First-principles data

According to r²SCAN, RaAu (Fm-3m, No. 225) has a net magnetization of 0.00 μB per atom.